{"formula": "monoclinic Ag2In3Sn2", "sg": "C2/m", "case": "(110) surface, 8.4 Å slab", "xc": "HSEsol+SOC", "E_vac − E_F [eV]": 4.12}
{"formula": "monoclinic ordered ScPtGa1.5Al0.5", "sg": "Cm", "xc": "OFR2", "DOS within ~0.2 eV of E_F [states/eV per atom]": 0.371}
{"formula": "La2SnSe", "case": "film, in (010) orientation,, thickness ≈ 12 Å, indices referred to the ordered cell", "xc": "MGGAC", "theoretical band gap [eV]": 0.00}
{"formula": "NbWMo2", "sg": "Immm", "case": "(100) surface, 11.1 Å film", "xc": "r2SCAN+SOC", "E_vac − E_F [eV]": 4.03}